Computed values

* Ba₃SrTa₂O₉ (space group P3̄m1), +2% equibiaxial strain in (0001), other strain components zero: r²SCAN lowest zone-centre optic mode frequency (negative when imaginary) -76.29 cm-1, average ε∞ 4.042, static refractive index n(0) averaged over directions 2.010, double refraction (ne − no) -0.068
* Sn₂SiGe₅ (space group Cm), +3% equibiaxial strain in (001), other strain components zero: GGA-PBEsol lowest zone-centre optic mode frequency (negative when imaginary) 48.65 cm-1